Calculated properties

Calculations on a surface Ti atom (bonded to 5 N, and to Si of the adsorbate; level with the adsorbate-free surface's top heavy atom) beside the adsorbed product of the step SiMe2(NMe2)2 → SiMe2(NMe2)* + NMe2* on bare TiN(100) surface (areal coverage of 0.86 per square nanometer) with r2SCAN+rVV10 (remark: the product may have lower forms) yield a smallest bonded Ti–N distance of 2.10 Å, a Ti-N bond length (max) of 2.16 Å and a length of the Ti-Si bond to the adsorbed species of 2.61 Å.